Calculated properties

neutral complex [NbCl5(H2O)] in water, octahedral, S = 0 by ωB97M-V/SMD//B3LYP-D4 with no outer waters -> smallest WBI between Nb and a bonded Cl atom 0.88, largest Wiberg index of any bond between niobium and chlorine 1.07, Wiberg bond index for Nb–O(aqua) 0.33